First-principles data

Q: What does PET-OMat-S (machine-learned potential) give for BP2Sb (#156)?
A: The E_f is 0.2 eV per atom.

Q: What does PBEsol give for pyrochlore cadmium pyroantimonate (remark: doubtful)?
A: The E_f is -1.4 eV per atom.